Simulation summary

We ran r2SCAN on a (010) slab of ZrNb2C3 (Immm, #71) (6.8 Å thick layer) and found that its density of states within about 0.2 eV of the Fermi energy is 0.241 states/eV per atom.
When the (100) surface of Sc2Ti2Sn2O (I4/mmm) (10.3 Å film) is calculated with r2SCAN, the density of states within about 0.2 eV of the Fermi energy is 0.988 states/eV per atom.
When a (110) slab of Ni4Si (I4/m, #87) (7.7 Å thick layer) is calculated with PBEsol, the density of states within about 0.2 eV of the Fermi energy is 1.262 states/eV per atom.
When a (010) slab of SrAgAl2Si (Imm2, #44) (6.6 Å thick layer) is calculated with vdW-DF-C09, the density of states within about 0.2 eV of the Fermi energy is 0.406 states/eV per atom.